{"formula": "GaGeO₃", "sg": "P3̄1m, trigonal", "xc": "HSE06", "V/N [Å3/atom]": 12.4}
{"formula": "Gd4AsSe3", "sg": "R-3m", "xc": "r2SCAN", "V/N [Å3/atom]": 24.9}